| compound | space group | case | measured | functional | remark | γ_surf [J/m2] |
|---|---|---|---|---|---|---|
| wurtzite ZnO | P63mc | (10-10) surface, 8.4 Å film | - | DFT-PBE | doubtful: it includes the strain energy of another functional's geometry | 0.89 |
| KH | Fm-3m | (110) surface, 4.0 Å film | - | rev-vdW-DF2 | doubtful: it includes the strain energy of another functional's geometry | 0.34 |
| Ca₃BN₃ | #123 | (110) face, 12.6 Å thin film | - | DFT-PBE | - | 0.58 |
| Al₂O₃ | #160 | (11-20) face, 10.6 Å thin film | Al2O3 (phase not stated): mean surface energy = 0.905 J/m² (polycrystal) | DFT-r2SCAN | - | 1.71 |
| Co₃Pd | #44 | (100) face, 5.1 Å thin film | - | MEAM (force field) | - | 2.16 |
| TaWSi₄ | #12 | (100) face, 12.0 Å thin film | - | MACE-MPA-0 (machine-learned potential) | - | 1.97 |
| InBi | #129 | (100) face, 7.4 Å thin film | - | DFT-PBE | - | 0.37 |
| Au | Fm-3m | (111) surface, 7.2 Å film | Au (Fm-3m): mean surface energy = 1.39 J/m² (at the melting point) | DFT-r2SCAN | doubtful: it includes the strain energy of another functional's geometry | 0.88 |
| zircon-type ZrSiO₄ | - | (110) face, 7.1 Å thin film | - | DFT-PBE | - | 1.10 |
| Bi2O2S | I4/mmm | (101) surface, 7.3 Å film | - | r2SCAN+D3(BJ) | doubtful: it includes the strain energy of another functional's geometry | 0.60 |
| ordered CuHg₀.₅Zn₀.₅ | #47 | (110) face, 8.6 Å thin film | - | PW91 | doubtful: it includes the strain energy of another functional's geometry | 0.77 |
| hcp Ti | - | (10-10) face, 10.2 Å thin film | Ti (P63/mmc): mean surface energy = 1.7 J/m² | DFT-PBEsol | doubtful: it includes the strain energy of another functional's geometry | 2.21 |
| CrB-type ZrNi | - | (110) face, 12.5 Å thin film | - | DFT-PBEsol | doubtful: it includes the strain energy of another functional's geometry | 2.17 |
| Cu2Al3 | C2/m | (010) surface, 8.7 Å film | - | DFT-PBEsol | - | 1.23 |
| InAlPSb | #160 | (11-20) face, 4.3 Å thin film | - | DFT-r2SCAN | - | 0.53 |
| TiGaSb | #43 | (100) face, 4.0 Å thin film | - | rev-vdW-DF2 | doubtful: it includes the strain energy of another functional's geometry | 1.09 |